Simulation summary

| compound | symmetry | theory | net magnetization [μB per atom] |
|---|---|---|---|
| CaZrPt | F-43m | PBEsol | 0.00 |
| PbSe6Br2 | #12 | r²SCAN+rVV10 | 0.00 |
| Zn2PCl | Pna21 | r2SCAN | 0.00 |
| BaPo(BO3)2 | #148 | r2SCAN | 0.00 |